Computed values

| Crystal | Symmetry | Case | Method | Remark | Result |
|---|---|---|---|---|---|
| Mg1 Se3 Te1 Zn3 | Pmm2, No. 25 | - | PET-OMAD-S (machine-learned potential) | - | formation energy from the elements -0.72 eV/atom |
| Na4 Pd1 Pt1 Se4 | Cm, No. 8 | - | SevenNet-0 (machine-learned potential) | - | θ_D from the mean sound velocity 169.3 K |
| K2NaSb | F-43m | - | DFT (PBEsol) | - | formation energy from the elements -0.41 eV/atom |
| B19 TiAu | - | -3% biaxial strain in (100), no Poisson relaxation | r2SCAN meta-GGA | - | total magnetic moment per atom 0.53 Bohr magnetons per atom |
| Br1 I2 In1 Pb1 | Cm, No. 8 | - | DFT (PBEsol) | - | bulk elastic modulus 11 GPa |
| Al1 H1 Na1 Sb1 | P63mc, No. 186 | - | CAM-B3LYP | without LO-TO splitting | top zone-centre optical mode 1719 cm^-1 |
| P1 Pt1 Sr1 | P-6m2, No. 187 | - | HSE06 hybrid DFT | - | mean density of states in a window of roughly ±0.2 eV centred on E_F 0.335 states/eV per atom; Fermi velocity averaged over the Fermi surface 7.943 10⁵ m/s |
| Ba1 Mg3 Se4 | Pm-3m, No. 221 | - | r2SCAN meta-GGA | - | calculated density 4.234 g/cm3; average distance from each atom to its closest neighbor 2.955 Å; lattice parameter a 5.909 Å; avg. distance from Mg to its 6 NNs 2.955 Å; avg. distance from Ba to its 6 NNs 2.955 Å |
| Al1 B2 Cr1 Mn1 | C2/m, No. 12 | - | DFT-LDA | - | mean density of states in a window of roughly ±0.4 eV centred on E_F 0.487 states/eV per atom |
| Fe3 Ge1 | Pm-3m, No. 221 | -3% [111] uniaxial strain, lateral dimensions fixed | SevenNet-0 (machine-learned potential) | - | ΔE vs. the undeformed cell 9.313 meV atom⁻¹; uniaxial stress σ (positive in tension) -8.587 GPa |
| ordered Ta5Mo0.5W0.5 | P-1, No. 2 | - | PET-OMat-S (machine-learned potential) | - | bulk elastic modulus 195 GPa |
| Co1 Nb4 | I4/m, No. 87 | - | r2SCAN meta-GGA | - | lowest optical phonon frequency at Γ (imaginary shown as negative) 128.9 cm^-1 |